Simulation summary

Compound  System  Theory  Remark  Position of the 0/-1 level above the valence-band top of orthorhombic Hf0.5Zr0.5O2 [eV]  Position of the -1/-2 level above the valence-band top of orthorhombic Hf0.5Zr0.5O2 [eV]
O vacancy with added 2 H near the interface of orthorhombic Hf0.5Zr0.5O2(100) on amorphous SiO2  at a depth of 0.3 Å in orthorhombic Hf0.5Zr0.5O2, measured from interface 1  r2SCAN  one site in one model; a metastable level in HSE06; the same calculation in HSE06 missed its lab check  4.34  3.97